Compound & Symmetry & Functional & Result \\
\hline
Ca$_2$MgN$_2$ & I4/mmm & DFT-r2SCAN & mass per unit volume 2.60 g/cc; formation energy with respect to competing phases 172 meV atom⁻¹; E$_{coh}$ 3.89 eV atom⁻¹ \\
BaMn$_2$(PO$_4$)$_2$ & P$\bar{3}$ & DFT-r2SCAN & mass per unit volume 3.51 g/cc; formation energy with respect to competing phases 11 meV atom⁻¹; E$_{coh}$ 5.51 eV atom⁻¹ \\
NbIrSi & Pnma & DFT-PBE & mass per unit volume 11.55 g/cc; E$_{coh}$ 7.16 eV atom⁻¹; DOS at E$_F$ 0.23 per eV per atom \\
Li$_2$AuF$_5$ & P2$_1$/c & DFT-r2SCAN & mass per unit volume 5.50 g/cc; formation energy with respect to competing phases 90 meV atom⁻¹; E$_{coh}$ 3.51 eV atom⁻¹ \\
Ir$_2$RuSi & I4/mcm & DFT-r2SCAN & mass per unit volume 15.68 g/cc; formation energy with respect to competing phases 143 meV atom⁻¹; E$_{coh}$ 6.61 eV atom⁻¹; DOS at E$_F$ 0.87 per eV per atom \\
Li$_2$Pt(OH)$_6$ & R3 & r²SCAN+rVV10 & mass per unit volume 4.67 g/cc; E$_{coh}$ 3.95 eV atom⁻¹ \\
NaGeH3 & R3m & DFT-r2SCAN & mass per unit volume 2.22 g/cc; formation energy with respect to competing phases 71 meV atom⁻¹; E$_{coh}$ 2.44 eV atom⁻¹ \\
BaPt$_3$CuAu & P$\bar{6}$m2 & DFT-r2SCAN & mass per unit volume 14.10 g/cc; E$_{coh}$ 4.94 eV atom⁻¹; DOS at E$_F$ 0.54 per eV per atom \\
Ca$_2$Fe$_2$O$_7$ & Fd$\bar{3}$m & r²SCAN+U & mass per unit volume 4.13 g/cc; formation energy with respect to competing phases 145 meV atom⁻¹; DOS at E$_F$ 0.13 per eV per atom \\
TlAgF$_6$ & R$\bar{3}$ & DFT-r2SCAN & mass per unit volume 6.13 g/cc; formation energy with respect to competing phases 45 meV atom⁻¹; E$_{coh}$ 2.82 eV atom⁻¹ \\
Cs$_4$Mo$_2$O$_7$(O$_2$) & Cm & r²SCAN+U & mass per unit volume 4.29 g/cc; formation energy with respect to competing phases 43 meV atom⁻¹ \\
Re$_3$Os$_4$Pd & P$\bar{6}$m2 & DFT-PBE & mass per unit volume 20.37 g/cc; formation energy with respect to competing phases 68 meV atom⁻¹; E$_{coh}$ 7.61 eV atom⁻¹; DOS at E$_F$ 0.60 per eV per atom \\